Computed values

lanthanum yttrium nitride (La3YN4) in Pm-3m was studied in GGA-PBEsol, where its mean atomic volume equals 17.2 Å³/atom.

Within HSE, the (100) face of Ti2In5 intermetallic in P4/mbm (d_slab = 9.9 Å) (remark: doubtful: it includes the strain energy of another functional's geometry) is found to have a surface formation energy of 1.20 J/m2.

Within EAM (force field), the (10-10) face of TiPdAl intermetallic in P63/mmc (d_slab = 15.4 Å) is found to have a surface formation energy of 1.34 J/m2.

A neutral vacant silver site (Va_Ag) (11-fold site) in Ni4Ag3In3 intermetallic in P-3m1 (30-atom supercell) was studied in HSE, where its density of states N(E) averaged over approximately EF ± 0.4 eV equals 0.402 states/eV per atom.

Substitutional titanium on the scandium site (Ti_Sc) in Sc2CoAl8 intermetallic in P4/mmm (1 out of 8) was studied in PET-OMat-S (machine-learned potential), where its substitution energy equals 0.33 eV.

The (100) surface of PbCd4Te5 in Imm2 (6.9 Å film) was studied in HSE, where its average nearest-neighbor distance ⟨dNN⟩ equals 2.844 angstrom, its extent of the slab's atomic coordinates along the surface normal equals 5.301 angstrom and its shortest interatomic distance d_min equals 2.805 angstrom.

A neutral palladium antisite on the lutetium site (Pd_Lu) in lutetium palladium arsenide (LuPdAs) in P31m (pure-element reservoirs, 27-atom supercell) was studied in BEEF-vdW (remark: doubtful: it includes the strain energy of another functional's geometry), where its formation energy E_f equals 2.36 eV.

Within r²SCAN, a neutral vacant hafnium site (Va_Hf) in yttrium hafnium antimonide (YHfSb) in P4/nmm (pure-element reservoirs, 24-atom supercell) is found to have a formation energy E_f of 1.32 eV.

A neutral strontium antisite on the scandium site (Sr_Sc) in strontium scandium zirconium oxide (Sr2ScZrO6) in P21/c (40-atom supercell) was studied in AM05, where its density of states N(E) averaged over approximately EF ± 0.4 eV equals 0.862 states/eV per atom.

Al3As6GaIn6P4 in Pm was studied in MACE-MPA-0 (machine-learned potential), where its formation energy from the elements equals -0.30 eV/atom.

A slab model of the (001) surface of scandium germanide (ScGe) (~10 Å thick, outermost Sc replaced by Y) was studied in HSE, where its calculated VBM–CBM gap equals 0.00 eV.

A 2D slab of niobium tin sulfide (Nb2Sn3S10) in C2/m (layer count 2) was studied in HISS, where its electron affinity (EA) equals 5.60 eV.